Crystal	Space group	Functional	Result
ZrTlFr2OF5	I4mm	DFT (r2SCAN)	Bader partial charge averaged over Fr sites 0.92 e; Bader partial charge averaged over Tl sites 0.83 e; Bader partial charge averaged over Zr sites 2.73 e; Bader partial charge averaged over O sites -1.29 e; Bader partial charge averaged over F sites -0.82 e
Mg2SrBr6	P-31m	r²SCAN+rVV10	Bader partial charge averaged over Sr sites 1.62 e; Bader partial charge averaged over Mg sites 1.72 e; Bader partial charge averaged over Br sites -0.84 e